Calculated properties

Task: estimate the optB88-vdW//r²SCAN+rVV10 result for HfCl4 adsorbed on a full inhibitor layer of diethyl disulfide (bound by Et2S2 → 2 C2H5S*; 2.5 per nm²) on bare Ru(0001) (1.57 nm² cell) (remark: not checked against measurements; it binds more strongly between the inhibitors; the inhibitors move aside, over an unknown barrier).
Answer: ΔE_ads for the molecularly adsorbed state (negative = stable) -0.64 eV

Q: What does r²SCAN+rVV10 give for tetrakis(dimethylamido)hafnium adsorbed on a full inhibitor layer of acetic acid (bound by AcOH + OH* → C2H3O2* + H2O; 3.4 per nm²) on a-SiO₂ with a surface OH coverage of 4.1 per nm² (1.45 nm² cell) (remark: not checked against measurements; one patch of a glass that a learned potential made; the slab has a lower form)?
A: The ΔE_ads for the molecularly adsorbed state (negative = stable) is -1.08 eV.

Task: estimate the HSE06-D3(BJ)//r²SCAN+rVV10 result for tetrakis(dimethylamido)hafnium adsorbed on a full inhibitor layer of 1,2,4-triazole (bound by triazole + NH2* → C2H2N3* + NH3; 3.4 per nm²) on amorphous Si3N4 with 4.3 NH2 and 4.3 NH per nm² (1.16 nm² cell) (remark: not checked against measurements; one patch of a glass that a learned potential made; the slab has a lower form).
Answer: ΔE_ads for the molecularly adsorbed state (negative = stable) -1.12 eV

Task: estimate the rev-vdW-DF2//r²SCAN+rVV10 result for bis(acetylacetonato)dioxomolybdenum adsorbed on a full inhibitor layer of butanethiol (bound by BuSH → C4H9S* + ½ H2; 5.9 per nm²) on clean molybdenum (110) surface (1.54 nm² cell) (remark: not checked against measurements).
Answer: ΔE_ads for the molecularly adsorbed state (negative = stable) -0.69 eV